Computed values

| Formula | Functional | Remark | Electron effective mass [m_0] | lab value |
|---|---|---|---|---|
| 3R-molybdenum disulphide | TASK | doubtful | 0.63 | MoS2 (P63/mmc): electron mass 0.85 m_e (approximate, electron-doped surface layer, density of order 1e13 cm-2, ARPES) |